Simulation summary

(010)-oriented orthorhombic Zn2MgS2Se surface in #44, 11.8 Å film; r2SCAN; EA: 3.5 eV
(110)-oriented triclinic Hf3Lu4O12 surface in #2, 7.8 Å film; r2SCAN; EA: 2.0 eV
SrAg2Te2 in C2/c, (001) surface, 13.5 Å film; PBEsol; EA: 3.8 eV
Cd2MgS3, (10-10)-cut slab, about 10 Å thick ({211} on the underlying cubic axes), with Hg for the outermost Cd; HSE06; EA: 4.7 eV
monoclinic PtSn2S6 in #12, 2D form, 1 layer; rev-vdW-DF2; EA: 5.1 eV
(010)-oriented monoclinic Zn3CdS3Se surface in #8, 5.9 Å film; HSE06; EA: 3.3 eV
(11-20)-oriented rhombohedral InAgSeTe surface in #160, 6.7 Å film; HSE06; EA: 4.5 eV
(11-20)-oriented trigonal Sr2CN2F2 surface in #164, 8.0 Å film; r2SCAN; EA: 0.9 eV
(010)-oriented monoclinic Ga2Ge2O7 surface in #14, 9.7 Å film; PBEsol; EA: 5.9 eV
(11-20)-oriented rhombohedral SnMgF6 surface in #148, 10.6 Å film; HSE06; EA: 4.0 eV
(110)-oriented orthorhombic Bi2MgSr2 surface in #36, 4.7 Å film; HISS; EA: 2.6 eV
NiF3, (11-20)-cut slab, about 10 Å thick; r2SCAN; EA: 8.7 eV
(010)-oriented monoclinic Ga2InBAs4 surface in #8, 3.9 Å film; r2SCAN; EA: 3.8 eV
(010)-oriented monoclinic SrO2 surface in #15, 3.8 Å film; r2SCAN; EA: 1.4 eV
(010)-oriented monoclinic ordered Sn0.5Ge0.25Si0.25 surface in #11, 8.6 Å film, hydrogen-capped; r2SCAN; EA: 3.4 eV
(11-20)-oriented trigonal PbLi2F6 surface in #162, 7.6 Å film; HISS; EA: 7.1 eV
(11-20)-oriented rhombohedral Hg3CdSe2Te2 surface in #160, 6.7 Å film; HSE06; EA: 4.0 eV
(100)-oriented tetragonal In2ScYN4 surface in #119, 7.1 Å film; HSE06; EA: 2.7 eV
(11-20)-oriented trigonal ZnLiNaTe2 surface in #156, 11.0 Å film; HSE06; EA: 2.9 eV
(010)-oriented monoclinic InZnAgTe3 surface in #8, 4.5 Å film; PBEsol; EA: 3.7 eV
Y2GeCl2, 2D form; vdW-DF3-opt1; EA: 4.4 eV
(010)-oriented monoclinic PbK2SeTe surface in #11, 11.3 Å film; r2SCAN; EA: 2.5 eV
(001)-oriented tetragonal HgCs2F4 surface in #139, 14.2 Å film; PBEsol; EA: 2.9 eV
(010)-oriented orthorhombic Ca2SrTe3 surface in #71, 9.6 Å film; HSE06; EA: 2.4 eV
(11-20)-oriented rhombohedral InLiSe2 surface in #166, 11.7 Å film; r2SCAN+rVV10; EA: 4.1 eV
(11-20)-oriented trigonal Bi2SrO6 surface in #162, 8.4 Å film; r2SCAN; EA: 6.1 eV
CaBi2O4 in Fdd2, (010) surface, 8.9 Å film; r2SCAN; EA: 2.4 eV
tetragonal CuTlSe in #129, 2D form, 2 layers; MS0; EA: 2.7 eV
orthorhombic ordered W0.5Mo0.5S2 in #35, 2D form, 2 layers; HSEsol; EA: 4.1 eV
(11-20)-oriented trigonal Al2In2NP3 surface in #156, 9.6 Å film; r2SCAN; EA: 4.3 eV
LiAgMoO4 in I-4, (100) surface, 5.0 Å film; HSE06; EA: 3.4 eV
(11-20)-oriented rhombohedral In5NP3As surface in #160, 4.1 Å film; r2SCAN; EA: 3.7 eV